r2SCAN meta-GGA predicts that a Zn atom (neighbours O at 1.92, 1.97 and 2.03 Å; nearest metal Ga at 2.87 Å; 3.82 Å from the defect) at an O vacancy holding one H (charge 0; as H on metal; the missing O was bonded to 1 Ga and 3 Zn; nearest metals Ga at 1.6 Å, Zn at 1.8 Å, Zn at 2.2 Å, Zn at 3.7 Å and Zn at 3.8 Å) in amorphous InGaZnO4 of low density (4.75 g/cm³) (remark: not checked against measurements; a learned potential made the glass; the isotropic part lacks core polarization; this form is never the stable one in HSE06) has an isotropic value of the ⁶⁷Zn hyperfine A tensor of 130 MHz, a ⁶⁷Zn hyperfine coupling A_xx (smallest-magnitude principal value) of 120 MHz, an intermediate-magnitude ⁶⁷Zn A-tensor principal component of 124 MHz and a principal ⁶⁷Zn hyperfine coupling constant of largest magnitude of 145 MHz.
r2SCAN ΔSCF on r2SCAN+rVV10 geometries predicts that a surface O atom (bonded to Si; accepting an H bond from N, accepting an H bond from O; 0.1 Å below the adsorbate-free surface's top heavy atom) beside reacted NEt3 (turned into C6H16N (with H from the slab, with no bond to the surface)) on amorphous SiO2 with 4.1 OH per nm² (coverage 0.69 per nm²) (remark: its lab check passed, but had no case like this; one small patch, and a learned potential made the glass; the surface is metastable, as it has a lower form; other products may be lower) has a binding energy E_b of the oxygen 1s level with respect to the vacuum level of the surface without adsorbates (calibrated to one measured line) of 535.87 eV, an O 1s core-level shift with respect to the substrate line of -2.34 eV, an initial-state contribution to the O 1s core-level shift relative to the substrate peak of -1.97 eV and a screening component of the substrate-referenced oxygen 1s binding-energy shift of -0.37 eV.